Computed values

one P guest atom on free-standing monolayer 1H-MoS₂ in which one S of the top face is swapped for O, at the transition state for permeation by rev-vdW-DF2 on r2SCAN+rVV10 geometries (remark: bonds of the sheet break open) -> net spin moment 1 μB
V_Ga near the HfO₂/GaN(0001) interface, 6.1 Å into GaN from interface 1, Ga-polarity (0001) face of GaN touching HfO₂, 4 bonds to N by hybrid DFT (HSE06) (remark: one site in one model) -> net spin moment (charge state 0) 3 μB, shortest distance across the vacancy, N-N (charge state 0) 3.31 Å, largest Hirshfeld spin of one atom, on N (charge state 0) 0.72 μB
N_O point defect close to the interface of amorphous Al₂O₃ on amorphous InGa₃Zn₂O₈, interface 1, depth 0.7 Å into a-Al₂O₃, 3 aluminum neighbors by hybrid DFT (HSE06) (remark: one site in one model) -> net spin moment (charge state -1) 0.00 μB, length of the N atom's shortest bond, to Al (charge state -1) 1.810 Å, intrinsic atomic orbital (IAO) charge of the N atom (charge state -1) -1.13 e
regular Si atom (as a self-trapping site) near the interface of SiO2 on the polar faces of 4H-SiC (model 3), depth 2.6 Å in a-SiO₂ from interface 1 with the Si face (0001) of 4H-SiC, site with 4 O neighbours by hybrid DFT (HSE06) (remark: one site in one model) -> net spin moment (charge state 0) 0.00 μB
Cr on W's site beside O on Se's site in free-standing monolayer 2H-WSe2 by hybrid DFT (HSE06) (remark: may be a broken-symmetry spin state; such sites, shapes and spins missed their lab check) -> net spin moment (charge +1) 1 μB
one HF molecule on freestanding 1H-MoS₂ monolayer with a one-ring vacancy cluster of three Mo and three S atomic columns, chemisorbed in dissociated form by RPBE-D3(0) on r2SCAN+rVV10 geometries (remark: one such state, which may not be the lowest) -> net spin moment 0.00 μB
one NO molecule on free-standing nanoporous graphene (one C6 ring removed, 6 edge atoms each passivated by one H), bound by physisorption by RPBE-D3(0) on r2SCAN+rVV10 geometries -> net spin moment 1 μB
substitutional C on an O site with added H near the amorphous SiO₂/amorphous InGaZnO₄ interface, within non-crystalline InGaZnO₄, 6.4 Å from interface no. 2 by hybrid DFT (HSE06) (remark: one site in one model; its depth differs with its charge) -> net spin moment (charge state +6) 1 μB, largest Hirshfeld spin of one atom, on O (charge state +6) 0.65 μB
one O atom on free-standing monolayer h-BN with a four-atom hole (one N and its three neighbours) whose 6 rim atoms are replaced by O, at the transition state for permeation by rev-vdW-DF2 on r2SCAN+rVV10 geometries (remark: the top is that of leaving the landing site, not of the opening itself; changing places with one of the sheet's atoms may be far easier) -> net spin moment 2 μB
B on Si's site with added H near the interface of SiO2 on Si(001), 0.6 Å into the Si from interface 1 by hybrid DFT (HSE06) (remark: one site in one model) -> net spin moment (charge state 0) 0.00 μB
V_Ga near the Al₂O₃/In₀.₅Ga₀.₅As(110) interface, d = 9.1 Å from interface 2 into In₀.₅Ga₀.₅As, bottom (110) face of In₀.₅Ga₀.₅As facing Al₂O₃, 4-fold As coordination by hybrid DFT (HSE06) (remark: one site in one model; the defect moves or rebonds away from this site) -> net spin moment (charge state +3) 0.00 μB, shortest distance across the vacancy, As-As (charge state +3) 2.46 Å
O-deficient site (V_O) with 2 F added, close to the a-La₂O₃/a-HfO₂ interface, within non-crystalline HfO₂, 0.5 Å from interface no. 1 by hybrid DFT (HSE06) (remark: one site in one model) -> net spin moment (charge state 0) 0.00 μB
interstitial O near the a-HfO₂/a-In₃GaZn₂O₈ interface, amorphous In₃GaZn₂O₈ side of interface 2, depth 4.3 Å, bound to 2 In and 2 Zn in the +2 charge state, 3 In and 1 Zn in the -2 state by hybrid DFT (HSE06) (remark: one site in one model; the defect moves or rebonds away from this site) -> net spin moment (charge state +1) 1 μB, length of the O atom's shortest bond, to Zn (charge state +1) 1.901 Å, intrinsic atomic orbital (IAO) charge of the O atom (charge state +1) -1.05 e, largest Hirshfeld spin of one atom, on O (charge state +1) 0.55 μB
H interstitial near the o-HfO₂(100)/a-Al₂O₃ interface, at a depth of 6.3 Å inside orthorhombic HfO₂ measured from interface 2, with 1 O bond(s) in the +1 charge state and 2 Hf bond(s) in the -1 charge state by hybrid DFT (HSE06) (remark: one site in one model; the H stays a proton, with its electrons on the stack's own atoms) -> net spin moment (charge state 0) 1 μB, length of the H atom's shortest bond, to O (charge state 0) 1.047 Å, intrinsic atomic orbital (IAO) charge of the H atom (charge state 0) 0.25 e, largest Hirshfeld spin of one atom, on Hf (charge state 0) 0.21 μB
an S vacancy with added H near the interface of amorphous HfO2 on monolayer WS2, 1.5 Å into the monolayer WS2 from interface 1 by HSE06+D3(BJ) (remark: one site in one model) -> net spin moment (charge state -3) 0.00 μB, length of the H atom's shortest bond, to W (charge state -3) 1.858 Å, intrinsic atomic orbital (IAO) charge of the H atom (charge state -3) -0.15 e
an N vacancy with added H near the interface of Al2O3 on GaN(0001), 1.5 Å into the GaN from interface 1, the Ga face, (0001), of GaN against Al2O3 by hybrid DFT (HSE06) (remark: one site in one model; the passivant doesn't stay bonded at the defect; its depth differs with its charge) -> net spin moment (charge state +2) 0.00 μB, length of the H atom's shortest bond, to O (charge state +2) 0.968 Å, intrinsic atomic orbital (IAO) charge of the H atom (charge state +2) 0.41 e
an O vacancy with Mg in place of Hf beside it near the interface of monoclinic HfO2(001) on amorphous SiO2, 0.7 Å into the monoclinic HfO2 from interface 1 by hybrid DFT (HSE06) (remark: one site in one model) -> net spin moment (charge state 0) 0.00 μB
one H atom on free-standing monolayer h-BN with a six-atom hole (one ring) whose 6 rim atoms each carry one H, at the transition state for permeation by rev-vdW-DF2 on r2SCAN+rVV10 geometries (remark: a lower path may be missing; changing places with one of the sheet's atoms may be far easier; changing places with one of the sheet's atoms is probably far easier) -> net spin moment 1 μB
interstitial H near the a-La₂O₃/a-SiO₂ interface, on the a-SiO₂ side, 2.4 Å from interface 1, bonds: 1 O at charge +1, 1 Si at charge -1 by hybrid DFT (HSE06) (remark: one site in one model) -> net spin moment (charge state -1) 0.00 μB, length of the H atom's shortest bond, to Si (charge state -1) 1.481 Å, intrinsic atomic orbital (IAO) charge of the H atom (charge state -1) -0.19 e
an O vacancy with added H near the interface of amorphous ZrO2 on amorphous Al2O3, 5.2 Å into the amorphous Al2O3 from interface 1 by hybrid DFT (HSE06) (remark: one site in one model; the passivant doesn't stay bonded at the defect; its depth differs with its charge) -> net spin moment (charge state +3) 0.00 μB, length of the H atom's shortest bond, to O (charge state +3) 1.024 Å, intrinsic atomic orbital (IAO) charge of the H atom (charge state +3) 0.39 e
interstitial O near the interface of SiO2 on Si0.75Ge0.25(110) strained to Si, 0.3 Å into the amorphous SiO2 from interface 1, bonded to 2 Si at charge 0 by hybrid DFT (HSE06) (remark: one site in one model; the defect moves or rebonds away from this site) -> net spin moment (charge state 0) 0.00 μB, length of the O atom's shortest bond, to Si (charge state 0) 1.600 Å, intrinsic atomic orbital (IAO) charge of the O atom (charge state 0) -0.92 e
an S vacancy with added N near the interface of amorphous SiO2 on monolayer MoS2, 1.5 Å into the monolayer MoS2 from interface 1 by HSE06+D3(BJ) (remark: one site in one model) -> net spin moment (charge state -1) 0.00 μB, length of the N atom's shortest bond, to Mo (charge state -1) 1.997 Å, intrinsic atomic orbital (IAO) charge of the N atom (charge state -1) -0.70 e
P on Si's site with added H near the interface of Si4O5N2 on Si(001), 3.5 Å into the Si from interface 1 by hybrid DFT (HSE06) (remark: one site in one model) -> net spin moment (charge state +1) 1 μB, largest Hirshfeld spin of one atom, on P (charge state +1) 0.38 μB
substitutional N on an O site with added H near the amorphous Al₂O₃/amorphous In₃GaZn₂O₈ interface, within non-crystalline In₃GaZn₂O₈, 0.1 Å from interface no. 1 by hybrid DFT (HSE06) (remark: one site in one model) -> net spin moment (charge state +2) 0.00 μB
single germanium vacancy near the boundary between SiO₂ and (001) Si₀.₅Ge₀.₅ pseudomorphically strained to silicon, distance into Si₀.₅Ge₀.₅ from interface 2: 3.3 Å, first coordination shell of 2 Ge and 2 Si by hybrid DFT (HSE06) (remark: one site in one model) -> net spin moment (charge state -1) 1 μB, shortest distance across the vacancy, Si-Ge (charge state -1) 2.92 Å, largest Hirshfeld spin of one atom, on Si (charge state -1) 0.31 μB
near-interface O interstitial at SiO₂ on GaN(11̄00), amorphous SiO₂ side of interface 1, depth 0.7 Å, bound to 2 Ga and 1 Si in the +2 charge state, 1 Ga and 1 Si in the -2 state by hybrid DFT (HSE06) (remark: one site in one model) -> net spin moment (charge state 0) 0.00 μB, length of the O atom's shortest bond, to N (charge state 0) 1.457 Å, intrinsic atomic orbital (IAO) charge of the O atom (charge state 0) -0.56 e
interstitial O near the interface of amorphous HfO2 on amorphous InGaZnO4, 3.2 Å into the amorphous HfO2 from interface 2, bonded to 1 Hf + 1 O at charge +2, bonded to 1 Ga + 2 In + 1 Zn at charge -2 by hybrid DFT (HSE06) (remark: one site in one model; the defect moves or rebonds away from this site) -> net spin moment (charge state 0) 0.00 μB, length of the O atom's shortest bond, to Hf (charge state 0) 2.008 Å, intrinsic atomic orbital (IAO) charge of the O atom (charge state 0) -0.85 e
V_O with added H near the a-Al₂O₃/a-SiO₂ interface, within non-crystalline Al₂O₃, 1.2 Å from interface no. 2 by hybrid DFT (HSE06) (remark: one site in one model) -> net spin moment (charge state -1) 0.00 μB, length of the H atom's shortest bond, to Al (charge state -1) 1.616 Å, intrinsic atomic orbital (IAO) charge of the H atom (charge state -1) -0.26 e
a Ge vacancy near the interface of SiO2 on relaxed Si0.25Ge0.75(001), 4.7 Å into the Si0.25Ge0.75 from interface 2, at a site bonded to 3 Ge + 1 Si by hybrid DFT (HSE06) (remark: one site in one model) -> net spin moment (charge state 0) 0.00 μB, shortest distance across the vacancy, Ge-Ge (charge state 0) 3.19 Å
Ge monovacancy near the interface between GeO₂ and Ge(001), 7.9 Å deep on the Ge side of interface 1, 4 Ge bonds at the site by hybrid DFT (HSE06) (remark: one site in one model) -> net spin moment (charge state -1) 1 μB, shortest distance across the vacancy, Ge-Ge (charge state -1) 3.12 Å, largest Hirshfeld spin of one atom, on Ge (charge state -1) 0.24 μB
one O atom on free-standing graphene with a divacancy whose 4 rim atoms each carry one H, at the deepest site by rev-vdW-DF2 on r2SCAN+rVV10 geometries (remark: a lower state that displaces an atom of the sheet isn't counted) -> net spin moment 1.74 μB
substitutional W on an Zn site with added H near the amorphous Al₂O₃/amorphous InGaZn₄O₇ interface, within non-crystalline InGaZn₄O₇, 2.7 Å from interface no. 1 by hybrid DFT (HSE06) (remark: one site in one model) -> net spin moment (charge state +5) 0.00 μB